Computed values

Within DD-PBE0, the F_O defect in amorphous InGaZnO4 with a low mass density of 5.24 g cm⁻³ (at an O site originally bonded to Zn at 2.02 Å, Zn at 2.04 Å, In at 2.22 Å, In at 2.23 Å, Fermi level at the conduction band minimum, against ½F2 and ½O2) (remark: a learned potential made the glass; not checked against measurements; one site in one model) is found to have a defect formation energy, q = +1 of -0.42 eV and a defect formation energy, q = -1 of -0.35 eV.
Within HSE06-D3//r2SCAN+rVV10, acetylacetone (enol) adsorbed on α-cristobalite SiO2(101) with 2.4 OSiMe3 and 2.4 OH per nm² (coverage 0.61 per nm², reacted: C6H11O2 (with CH3 from the surface, on Si), 1 O-H bond opened and 1 O-H bond formed) (remark: not checked against measurements; one of several forms of this termination; other products may be lower) is found to have an E_ads for reactive adsorption from the gas phase (negative if exothermic) of -1.36 eV.